- Cs2KBiCl6 (P2_1/c, no. 14): r2SCAN+rVV10 density 3.49 g/cm³, energy above competing phases 7 meV/atom, cohesive energy 3.24 eV/atom
- Sr3InRhO6 (R-3c, no. 167): DFT (r2SCAN) density 6.26 g/cm³, energy above competing phases -56 meV/atom, cohesive energy 5.13 eV/atom
- CoAl3O6 (R-3, no. 148): DFT (r2SCAN) density 4.60 g/cm³, energy above competing phases 25 meV/atom, cohesive energy 6.04 eV/atom
- orthorhombic silicon disulfide (Ibam, no. 72): DFT (r2SCAN) density 1.92 g/cm³, energy above competing phases -440 meV/atom, cohesive energy 4.28 eV/atom [experimental value: density = 2.02 g/cm³ (orthorhombic), cohesive energy = 4.21 eV per atom (heats of formation)]
- Pa3PbB (Pm-3m, no. 221): r2SCAN+rVV10 density 13.00 g/cm³, energy above competing phases 196 meV/atom, cohesive energy 6.07 eV/atom, states at Fermi level 1.14 per eV per atom
- sodalite-type Cd4Al6O12S: DFT (r2SCAN) density 4.01 g/cm³, energy above competing phases -7 meV/atom, cohesive energy 5.30 eV/atom
- PdAg10Sb (C2/m, no. 12): DFT-PBEsol density 10.59 g/cm³, states at Fermi level 0.31 per eV per atom
- Y6MoO12 (R-3, no. 148): DFT (r2SCAN) density 5.33 g/cm³, energy above competing phases -1 meV/atom, cohesive energy 6.95 eV/atom
- LaNi4Pb (F-43m, no. 216): r2SCAN+rVV10 density 10.38 g/cm³, energy above competing phases 138 meV/atom, cohesive energy 4.64 eV/atom, states at Fermi level 0.84 per eV per atom
- BaNiGe (Pnma, no. 62): DFT (r2SCAN) density 5.89 g/cm³, energy above competing phases -41 meV/atom, cohesive energy 4.06 eV/atom, states at Fermi level 0.64 per eV per atom
- GdCoP2 (P4/nmm, no. 129): DFT (r2SCAN) density 6.91 g/cm³, energy above competing phases 72 meV/atom, cohesive energy 4.96 eV/atom, states at Fermi level 0.30 per eV per atom
- NaLuO2 (R-3m, no. 166): DFT (r2SCAN) density 7.28 g/cm³, energy above competing phases -141 meV/atom, cohesive energy 5.81 eV/atom